Computed values

compound  symmetry  theory  permittivity at 633 nm (ε1)  permittivity at 633 nm (ε2)
CaCo$_3$Si$_2$  P6/mmm  r²SCAN  -5.2  13
Sr$_3$Mg$_2$Au$_4$Ga$_2$  P-3m1  r²SCAN  -10  16